Calculated properties

DFT-PBEsol predicts that half-Heusler ZrCoSb has an atomic volume of 18.2 Å^3/atom.

DFT-PBEsol gives the (100) facet of HfTiB<sub>2</sub> (hafnium titanium boride) (Pmn2<sub>1</sub>) (slab thickness = 6.2 Å) a work function Φ of 3.80 eV.

TPSS gives W3MoB8 (P3m1) (remark: doubtful: the average over energy may be far from the value at the Fermi level itself, and can even change the other way) an electronic density of states near the Fermi level (within about 0.4 eV) of 0.275 states/eV per atom.

DFT-PBEsol gives Lu<sub>4</sub>SO<sub>5</sub> (C2) an electron effective mass m* of 0.36 m_0.

DFT-PBE predicts that the (100) facet of Ga<sub>2</sub>AlP<sub>3</sub> (gallium aluminum phosphide) (I-4m2) (slab thickness = 7.7 Å) has an electron affinity (EA) of 4.13 eV.

DFT-PBE predicts that Sn<sub>In</sub> in InAl<sub>2</sub>N<sub>3</sub> (indium aluminum nitride) (P2<sub>1</sub>) (substitution level 1/4) has an a-axis length of 3.258 angstrom, a lattice constant b of 5.290 angstrom, a lattice parameter c of 8.768 angstrom, an average nearest-neighbor distance at the 4-coordinate dopant site of 2.152 angstrom and a change in cell volume per atom of 0.901 %.

PET-OMat-S (machine-learned potential) predicts that Hg<sub>2</sub>Zn<sub>3</sub>S<sub>5</sub> (mercury zinc sulfide) (R3m) has a lowest optical phonon frequency at Γ (imaginary shown as negative) of 21.84 cm^-1.

PET-MAD-S 1.6 (machine-learned potential) predicts that the (110) zinc-blende SnGe surface (hydrogen-terminated film, 11.0 Å thick) has an excess energy per unit surface area vs. the bulk and free H<sub>2</sub> molecules of 0.535 J/m2.

DFT-PBEsol predicts that the (100) facet of HfNiGe<sub>2</sub> (hafnium nickel germanide) (Pmn2<sub>1</sub>) (slab thickness = 7.8 Å) has an average distance from each atom to its closest neighbor of 2.467 angstrom, a distance between the top and bottom atomic planes of the slab of 6.170 angstrom and a shortest interatomic distance of 2.307 angstrom.

DFT-PBEsol gives the (11-20) surface of LiBaBi (P-6m2) (12.1 Å film) an ionization potential (IP) of 2.99 eV.

SevenNet-l3i5+D3(BJ) (machine-learned potential) predicts that BaSrSn<sub>2</sub>O<sub>4</sub> (barium strontium tin oxide) (P2<sub>1</sub>) has a polycrystalline transverse sound velocity of 1.910 km/s and a Debye temperature (elastic) of 239.2 K.

DFT-PBE predicts that the (100) facet of Ru-Ni compound RuNi (C2/m) (slab thickness = 4.2 Å) has a work function Φ of 4.84 eV.

PBE+D3(BJ) gives As<sub>Se</sub> (site 1 of 2) in gamma-InSe (R3m) (substitution level 1/14) a substitution energy E<sub>sub</sub> of 1.49 eV.

WC predicts that the (110) rutile-type ZnF<sub>2</sub> surface (slab thickness = 10.0 Å) has an electron affinity (EA) of 4.85 eV.

PET-OMat-S+D3(BJ) (machine-learned potential) predicts that Al<sub>3</sub>GaSb<sub>2</sub>Bi<sub>2</sub> (C2) has an enthalpy of formation of 0.06 eV atom⁻¹.

DFT (LDA) gives the (010) facet of Ti-Ta-Co-Al compound TiTaCoAl<sub>3</sub> (Amm2) (slab thickness = 7.3 Å) an electronic density of states near the Fermi level (within about 0.2 eV) of 0.726 states/eV per atom.

DFT (r2SCAN) gives Ag<sub>Mg</sub> in MgCr<sub>2</sub>O<sub>4</sub> (magnesium chromium oxide) (I4<sub>1</sub>/amd) (substitution level 1/4) an a-axis length of 5.941 angstrom, a lattice parameter c of 8.403 angstrom, an average nearest-neighbor distance at the 4-coordinate dopant site of 2.139 angstrom and a change in cell volume per atom of 2.307 %.

HSE06+D3(BJ) predicts that S substituting for P in B6P (R-3m) (1 in 4) (remark: doubtful: the run may have ended in a false, metastable or unconverged electronic or spin state) has a calculated largest E<sub>g</sub> near the Fermi energy of 1.535 eV, a calculated HOMO-LUMO gap of 0.000 eV, a M<sub>tot</sub> per cell of 0.250 μB and a highest spin magnetic moment among all atomic sites of 0.087 μB. Measurements on undoped B6P (R-3m) find a band gap of 3.3 eV (300 K, indirect).

SevenNet-l3i5 (machine-learned potential) gives TiV<sub>3</sub>Co<sub>3</sub>PdSi<sub>4</sub> (Pm) an atomic volume of 12.9 Å^3/atom.

DFT (LDA) predicts that the (10-10) wurtzite ZnO surface (slab thickness = 11.4 Å) has a surface formation energy of 1.42 J/m2.

SevenNet-0 (machine-learned potential) gives F<sub>O</sub> (site 2 of 3) in Pb<sub>2</sub>ZrTiO<sub>6</sub> (lead zirconium titanium oxide) (I4mm) (substitution level 1/18) a substitution energy E<sub>sub</sub> of -0.73 eV.

RPBE gives the (100) surface of LaCuOSe (P4/nmm) (8.0 Å film) an ionization potential (IP) of 3.36 eV.

DFT-PBE gives AlIn2Ga3N6 (C2/m) an atomic volume of 10.7 Å^3/atom.

DFT-PBE gives neutral V<sub>Al</sub> in wurtzite AlN (P6<sub>3</sub>mc) (36-atom simulation cell) (remark: doubtful) a M<sub>tot</sub> per cell of 3.001 μB.

r2SCAN+D4 gives a 2D slab of InGaS<sub>2</sub> (indium gallium sulfide) (P6<sub>3</sub>mc) (4 layers thick) a calculated minimum direct energy gap of 1.092 eV.

DFT-PBEsol gives the (100) Ga<sub>2</sub>NP surface (Pmn2<sub>1</sub>) (slab thickness = 3.5 Å) an electron affinity (EA) of 3.06 eV.

DFT (r2SCAN) gives Au<sub>Pt</sub> (site 2 of 8) in Pt<sub>2</sub>GeSi (Pm) (substitution level 1/16) (remark: doubtful: it includes the strain energy of another functional's geometry) a substitution energy E<sub>sub</sub> of 1.72 eV.

HSE06@PBE gives a (001) film of Na3PS4 (about 14 Å thick (on the ordered crystal's own axes), with Se for the outermost S) a calculated minimum direct energy gap of 3.234 eV.

DFT (LDA) gives the Mn-Ni-Au compound Mn<sub>2</sub>NiAu (P4/mmm) a net magnetic moment μ of 1.99 μB/atom.

hybrid DFT (HSE06) predicts that neutral V<sub>Mg</sub> (site 2 of 2) in Mg<sub>2</sub>CdZnO<sub>4</sub> (magnesium cadmium zinc oxide) (P3m1) (32-atom simulation cell) has a calculated largest E<sub>g</sub> near the Fermi energy of 1.365 eV, a calculated HOMO-LUMO gap of 0.523 eV, a M<sub>tot</sub> per cell of 2 μB and a highest spin magnetic moment among all atomic sites of 0.518 μB.

DFT-PBEsol gives the (11-20) surface of AuCuSn2 (P-3m1) (4.2 Å film) an electronic density of states near the Fermi level (within about 0.2 eV) of 0.488 states/eV per atom.

DFT-PBE predicts that a 2D slab of InTe (indium telluride) has an ionization potential (IP) of 5.06 eV.